Calculated properties

We ran r2SCAN with HSE06 band edges on a Fe_Sn center in stannite Cu2BeSnS4 (at the allowed chemical potentials that minimize its formation energy) (remark: further charges may be stable) and found that its energy of defect formation with the Fermi level at the gap centre is 0.61 eV.
We ran r2SCAN meta-GGA on a neutral N vacancy in Zr4Zn2N in Fd-3m (N-rich) and found that its E_f (unrelaxed) is 4.88 eV and its net magnetic moment change Δμ is 0.0 μB.